First-principles data

At the DFT-PBEsol level, the band of the antisymmetric deformation of CH3 bonded to Si (mixed with the antisymmetric deformation of CH3 bonded to N; umbrella of CH3 bonded to N; 7 modes per cell) at the reacting site after the step SiMe3(NMe2) → SiMe3* + NMe2* on bare (100)-oriented Cu (1.0 nm² cell) (remark: such values missed their lab check in r2SCAN+rVV10; the product may have lower forms) shows an intensity-weighted band center in the harmonic approximation of 1355 cm-1.

At the r2SCAN molecular dynamics level, the recoil ejection of Br from the surface of (110) surface of molybdenum, initially bare, with 10.7 bromine atoms added per square nanometer (kick along the outward normal to the Br atom, which has 1 Br-Mo bond to the surface and is outermost, 0.84 nm² cell at 0 K, one trajectory after a recoil of 2.502 eV) (remark: the fragment may still share charge with the slab where its flight was stopped) shows a backward pull on the Br atom 23.08 fs into the trajectory of 0.74 eV/Å, a backward pull on the Br atom 43.15 fs into the trajectory of 0.81 eV/Å, a backward pull on the Br atom 69.83 fs into the trajectory of 0.72 eV/Å, a backward pull on the Br atom 100.22 fs into the trajectory of 0.54 eV/Å, a backward pull on the Br atom 128.87 fs into the trajectory of 0.47 eV/Å and a backward pull on the Br atom 164.87 fs into the trajectory of 0.30 eV/Å.

At the DFT-HSE06 level, Zn incorporated on the Ga sublattice neighboring a F interstitial defect (Zn_Ga–F_i) in wurtzite gallium(III) nitride (No. 186) (charge -1, spin 1/2, about Cs symmetry, nucleus: Zn with 3 N at 1.95 to 2.02 Å and 1 F at 1.96 Å, part of the defect, 2.91 Å from the atom with the most spin) shows a quadrupole coupling constant of ⁶⁷Zn of 50.7 MHz, an asymmetry of the EFG tensor of 0.15, a Voronoi spin population of the atom of 0.003 electrons, a local s-channel spin population (PAW-sphere projection) of -0.001 electrons, a local p-channel spin population (PAW-sphere projection) of -0.001 electrons and a d-orbital spin population in the atom's PAW sphere of 0.002 electrons.

According to r2SCAN ΔSCF on r2SCAN+rVV10 geometries, a C atom (bonded to 3 H and Si; one of 3 alike) of intact adsorbed SiMe3(NMe2) on clean MgO(100) surface (coverage 0.71 per nm²) (remark: not checked against measurements) has a ΔBE(C 1s) vs. C bonded to 3 H and 1 Si in Me3SiNMe2(g) of -0.45 eV.

According to DFT-r2SCAN, an H atom (of a hydroxyl; nearest O at 0.996 and 1.68 Å; its O has Ga at 2.02 Å (which has 5 O), In at 2.16 Å (5 O), In at 2.27 Å (6 O)) at an O vacancy holding two H (charge +2; as one H on metal and a hydroxyl; the missing O was bonded to 2 In, 1 Ga and 1 Zn; nearest metals Zn at 1.8 Å, Ga at 1.9 Å, In at 2.8 Å, In at 2.8 Å and In at 3.2 Å) in amorphous InGaZnO_x (In/Ga/Zn molar ratio 3/2/1) (remark: such values missed their lab check, which had only other elements; a learned potential made the glass) has a nuclear quadrupole coupling constant C_Q of ²H of 0.198 MHz and an asymmetry η_Q of the quadrupole coupling tensor of 0.06.

At the r2SCAN+rVV10 level, F-exchanged Ge(111):H (one H per top Ge atom) with 0.8 H per nm² converted to F (1.25 nm² cell) shows a n_bb,broken per simulation cell of 0.

According to DFT-HSE06, a regular C-C bond with added H and OH near the interface of SiO2 on the polar faces of 4H-SiC (model 4) (1.1 Å into the 4H-SiC from interface 1, the Si face, (0001), of 4H-SiC against SiO2) (remark: one site in one model) has an integrated spin density in charge state 0 of 0.00 Bohr magnetons.

According to r2SCAN molecular dynamics, the recoil ejection of SiF2 from the surface of rearranged form of amorphous Si3N4 with NH2 and NH, then modified (added HF: 6.9 per nm²) (kick along the outward normal to the group SiF2 as a whole, which has 2 Si-N bonds to the surface and whose Si lies 3.41 Å below the highest atom, 1.16 nm² cell at 0 K) (remark: not checked against measurements; a learned potential made the glass) has an estimated residual outward kinetic energy of SiF3 after escape, for a recoil energy of 14.59 eV of 0.33 eV and an estimated residual outward kinetic energy of SiF3 after escape, for a recoil energy of 15.39 eV of 1.55 eV.

According to DFT-HSE06, Rh on Al's site in alpha-Al2O3 (R-3c) (charge -1, spin 1/2, about C1 symmetry, nucleus: O with 3 Al at 1.81 to 1.94 Å and 1 Rh at 2.03 Å, 2.03 Å from the atom with the most spin, mean of 2 alike) has a ¹⁷O A-tensor eigenvalue of smallest magnitude of -7.81 MHz, an intermediate-magnitude principal value of the ¹⁷O hyperfine tensor of -8.06 MHz, a largest-magnitude principal value of the ¹⁷O hyperfine tensor of -14.4 MHz and a core correction A_1c to the ¹⁷O Fermi-contact hyperfine coupling of 0.77 MHz.

According to DFT-r2SCAN, Re migration by the interstitial mechanism in V2N (P-31m) has a Bader charge on Re at the saddle point of -0.68 e, a Re magnetic moment at the saddle point of 0 Bohr magnetons, a relaxation volume at the saddle point of 18.4 Å^3, a closest Re-N contact in the saddle-point configuration of 2.17 Å and a closest Re-V contact in the saddle-point configuration of 2.31 Å.

At the harmonic transition-state theory on RPBE//rev-vdW-DF2 level, the reaction Ta(NH2)Cp2* → TaCp2(NH)* + H* on N-terminated ε-TaN(10-11) shows a log10 of the forward rate constant in s⁻¹ at 200 °C of 2.3, a log10 of the forward rate constant in s⁻¹ at 300 °C of 4.4, a log10 of the forward rate constant in s⁻¹ at 400 °C of 5.8 and a common logarithm of the rate constant of the back reaction in s⁻¹ per site, at 300 °C and unit coverages of -3.8.

According to HSE06 + a hydrogenic model with r2SCAN's band mass, an Au interstitial defect (Au_i) in wurtzite cadmium(II) selenide (remark: a lower state may be missing; spin-orbit coupling matters here, and is left out; less sure for a partly filled d or f shell; this method missed its lab check) has a (0/+) level relative to the valence band maximum of 1.57 eV and a (0/+) level's depth below the conduction band minimum of 0.02 eV.

At the rev-vdW-DF2 + harmonic transition-state theory level, H diffusion into the stepped Ru(10-15) surface (the most weakly bound atom of an adsorbed layer of 9.9 H atoms/nm² (10 per cell), with the others left on the surface, from its most stable site up to 2.15 Å deep to that 2.15 to 4.3 Å deep, no tunneling) (remark: not checked against measurements) shows a log₁₀ k (T = 200 °C, k in s⁻¹) of 5.3, a log₁₀ k (T = 300 °C, k in s⁻¹) of 6.6 and a log₁₀ k (T = 400 °C, k in s⁻¹) of 7.6.

According to r2SCAN+rVV10, the band of the C-C stretch of CH bonded to two C and Hf (the higher in wavenumber of 2 such; 2 modes per cell) at the reacting site after the step O-Hf(C5H5)(NMe2)(OH)* + H2O → O-Hf(C5H5)(OH)2* + HNMe2 (earlier: HfCp(NMe2)3 binds at O-H and loses NMe2 as HNMe2, then H2O replaces the grafted group's NMe2 with OH, releasing HNMe2) on alpha-cristobalite SiO2 (101) surface carrying 4.9 × 10¹⁴ single silanols/cm² (1.6 nm² cell) (remark: such values missed their lab check in r2SCAN+rVV10; the product may have lower forms) has an intensity-weighted band center in the harmonic approximation of 1387 cm-1 and a harmonic wavenumber ν̃ of the deuterated analogue (D instead of H) of 1356 cm-1.

According to HSE06-D3(BJ)//r2SCAN+rVV10 with a ωB97M-V cluster correction, the etch step (*Ge)GeH3 + *Ge-H → *Ge + *Ge + GeH4(g) (GeH4 leaving, with a neighbour's H; once the site has reacted with 2 H2) on Si0.5Ge0.5(100)-2×1 with one H saturating the dangling bond of each dimer atom (1.22 nm² cell) (remark: r2SCAN+rVV10 missed its lab check on desorption; may include the relief of strain in an etched pit; one random arrangement of the alloy) has a ΔE for the reaction giving separated products of 1.80 eV and a desorption energy E_des of the volatile product of 0.35 eV.

At the PBEsol on HSE06 geometries level, interstitial Be in diamond cubic Si (Fd-3m) (charge +1, spin 1/2, about D3d symmetry, nucleus: Si with 1 Be at 2.30 Å and 4 Si at 2.35 to 2.43 Å, 2.3 Å from the atom with the most spin, mean of 6 alike) shows a Voronoi spin population of the atom of 0.022 electrons.

At the RPBE level, a single Zr adatom on the W(211) surface (remark: the same calculation in r2SCAN+rVV10 missed its lab check on metal adatoms) shows an adatom adsorption energy E_ads (gas-phase atom as zero, negative if bound) of -6.515 eV.

At the r2SCAN+rVV10 level, the reaction O-H* + O-SiH2(NEt2)* → (O)2SiH2* + HNEt2 (later ligand exchange; following O-H* + SiH2(NEt2)2 → O-SiH2(NEt2)* + HNEt2; the grafted Si is bonded to one O of the surface) on hydroxylated monoclinic HfO2(-111) surface bearing 2.3 terminal OH and 2.3 bridging OH per nm² (1.31 nm² cell) (remark: this method missed its lab check on barriers; other bonds change too) shows an E_a of 0.72 eV and a ΔE‡_rev (adsorbed products → TS) of 0.22 eV.

At the r2SCAN on HSE06 geometries level, Zn on In's site next to interstitial F in bixbyite In2O3 (Ia-3) (charge -1, spin 1/2, on the In site with 6 O at a mean 2.18 Å, about C1 symmetry, nucleus: O with 3 In at 2.11 to 2.17 Å and 1 Zn at 2.28 Å, 2.63 Å from the atom with the most spin) (remark: in a test radical the isotropic part was over 25% off the all-electron value) shows a ¹⁷O A_iso of -25.2 MHz and an anisotropic ¹⁷O hyperfine coupling constant b (A∥ = a + 2b) of -17.4 MHz.

At the DFT-HSE06 level, Be incorporated on the Ga sublattice neighboring S incorporated on the O sublattice (Be_Ga–S_O) in beta-gallia (charge 0, spin 1/2, on the Ga site with 4 O at a mean 1.84 Å and the O site with 3 Ga at a mean 1.91 Å, about Cs symmetry, nucleus: O with 1 Be at 1.61 Å and 2 Ga at 1.84 to 1.93 Å, 2.81 Å from the atom with the most spin, mean of 2 alike) (remark: this charge is never the stable one) shows a local p-channel spin population (PAW-sphere projection) of 0.040 electrons.

According to PBE0-D4//rev-vdW-DF2, solid Hf(C9H20N3)2Cl2 (C9H20N3 has SMILES CCN=C([N-]C(C)(C)C)N(C)C) (molecular crystal, space group P21/c, 4 formula units per primitive cell, hypothetical packing copied from the Zr analogue, an ordered model of a disordered crystal) (remark: the same calculation in rev-vdW-DF2 missed its lab check on differences between like compounds) has a vibrationless sublimation energy Δ_subE at 0 K of 134.4 kJ/mol, a molar enthalpy of sublimation at T = 298 K, taken as the electronic sublimation energy minus 2RT of 129.4 kJ/mol and a ΔE_disp (D4 part of the static sublimation energy) of 136.3 kJ/mol.

At the transition-state theory on r2SCAN+rVV10 level, an adsorbed W monomer on Ti(0001) stretched biaxially by 1.5% (remark: not checked against measurements; functionals disagree on its spin; the prefactor is assumed, and may be tenfold off; only a scale, as the barrier is under 3 kT) shows a rate constant k_hop(250 °C) per path, easiest direction of 7.6e+11 s⁻¹ and a rate constant k_hop(400 °C) per path, easiest direction of 1.8e+12 s⁻¹.

At the r2SCAN molecular dynamics level, the recoil ejection of Al from the surface of bare NiAl(110) + 4.3 Cl/nm² (kick along the outward normal to the Al atom, which has 6 Al-Ni, 4 Al-Al and 1 Al-Cl bonds to the surface and lies 1.92 Å below the highest atom, 0.92 nm² cell at 0 K) (remark: not checked against measurements) shows an est. post-escape outward K.E. of Al (recoil energy 9.264 eV) of 0.36 eV, an est. post-escape outward K.E. of Al (recoil energy 9.668 eV) of 0.84 eV and an est. post-escape outward K.E. of Al (recoil energy 10.59 eV) of 1.75 eV.

According to r2SCAN ΔSCF, Ge incorporated on the Zr sublattice neighboring Si incorporated on the Zr sublattice (Ge_Zr–Si_Zr) in monoclinic zirconium oxide (No. 14) (charge 0, atom: O with 1 Si at 1.67 Å and 2 Zr at 2.34 to 2.38 Å, 1.7 Å from the defect) (remark: such values missed their lab check) has a ΔE_B(O 1s) relative to the same site in the perfect lattice of 0.27 eV, an O 1s BE shift referenced to the mean over O sites in the pristine host of 0.49 eV, an O 1s initial-state CLS vs. the equivalent site in defect-free bulk of -0.04 eV and a ΔE_B(O 1s) due to final-state effects (vs. the same site in the pristine host) of 0.31 eV.

According to ωB97X-D3(BJ), the TS for gas-phase protolytic ligand exchange between PtCl2(CO)2 and (CH3)2NNH2 forming Pt(CH3N(CH3)NH)Cl(CO)2 with release of HCl (singlet path) has an interatomic distance R(Pt-Cl) of the cleaving bond of 3.57 Å, a Mayer bond order (MBO) of the Pt–Cl bond being broken of 0.10, an interatomic distance R(H-N) of the cleaving bond of 1.67 Å, a Mayer bond order (MBO) of the H–N bond being broken of 0.12, a r(Pt–N) for the bond being formed of 2.07 Å and a Mayer bond index for the forming Pt-N bond of 0.81.

At the DFT-r2SCAN level, P-4m2 InAlP2 doped with 1.4×10^21 cm^-3 Se on P sites (6.25% substitution) (ordered alloy, periodic array of neutral dopants, at the undoped r2SCAN lattice) (remark: the same calculation in HSE06 missed its lab check) shows a relative change in optical effective mass due to spin-orbit coupling for the undoped host with rigid bands at the same electron density of 1 %.

According to DFT-r2SCAN, Au diffusion by exchange with a vacancy in Al3Ni2 (No. 164) (on Al's site, paired with a vacancy of Al) (remark: not checked against measurements; activation energies built on it missed their lab check) has an E_m in the (001) plane of 1.06 eV, an upper limit on the migration energy for diffusion in all three dimensions of 1.81 eV and an E_saddle,max (solute hops) − E_min (solute–vacancy pair) of 1.06 eV.

According to transition-state theory with Eckart tunneling on ωB97M-V//ωB97X-D3(BJ), the gas-phase formation of MoClI4 and HCl from MoCl2I3 and HI by protonolysis (remark: this method missed its lab check on rates) has a log10 of the reaction efficiency k/k_coll at 100 °C in the high-pressure limit of -11.5, a log10 of the reaction efficiency k/k_coll at 200 °C in the high-pressure limit of -10.1, a log10 of the reaction efficiency k/k_coll at 300 °C in the high-pressure limit of -9.2 and a log10 of the reaction efficiency k/k_coll at 400 °C in the high-pressure limit of -8.5.

According to optB88-vdW//rev-vdW-DF2, MoBr3/Mo5Si3(110) (Si-terminated) (remark: the same calculation in rev-vdW-DF2 missed its lab check on binding energies) has a ΔG of adsorption at 200 °C and a pressure of 10 Pa, harmonic adsorbate model of -3.60 eV, a ΔG of adsorption at 300 °C and a pressure of 10 Pa, harmonic adsorbate model of -3.30 eV and a ΔG of adsorption at 400 °C and a pressure of 10 Pa, harmonic adsorbate model of -3.00 eV.

According to r2SCAN on r2SCAN+rVV10 geometries, a C atom (in C3H7AlO; bonded to H, O and 2 C) of the adsorbed product of the step O-H* + O-AlMe(OiPr)* → (O)2Al(OiPr)* + CH4 (earlier: AlMe2(OiPr) monomer binds at O-H and loses Me as CH4) on hydroxylated h-La2O3(0001) with 10.0 OH nm⁻² (coverage 0.83 per nm²) (remark: one of several forms of this termination; the surface is metastable, as it has a lower form; the product may have lower forms) has a Q_Bader of C (ground state) of 0.62 e.

At the r2SCAN ΔSCF level, a Zn atom (neighbours O at 1.91, 1.95 and 1.99 Å; H at 1.71 Å; nearest metal Zn at 2.82 Å; 1.71 Å from the defect) at an O vacancy holding two H (charge 0; as two H on metals; the missing O was bonded to 4 Zn; nearest metals Zn at 1.7 Å, Zn at 2.0 Å, Zn at 2.1 Å, Zn at 2.6 Å and In at 3.1 Å) in amorphous indium-zinc oxide (1:5 In:Zn) (remark: not checked against measurements; a learned potential made the glass) shows a Zn 2p chemical shift in binding energy, referenced to the average of all Zn sites in the defect-free film of 0.17 eV.

According to binary-encounter-Bethe (BEB) theory on G0W0 levels//ωB97X-D3(BJ), gaseous VCl3(OSiMe3) (name: trichloro(trimethylsiloxo)vanadium) (remark: not checked against measurements) has a Maxwell-averaged electron ionisation rate coefficient ⟨σv⟩ at T_e = 2 eV of 4.6e-16 m³/s, a Maxwell-averaged electron ionisation rate coefficient ⟨σv⟩ at T_e = 3 eV of 4.6e-15 m³/s, a Maxwell-averaged electron ionisation rate coefficient ⟨σv⟩ at T_e = 5 eV of 3.4e-14 m³/s and a Maxwell-averaged electron ionisation rate coefficient ⟨σv⟩ at T_e = 10 eV of 1.9e-13 m³/s.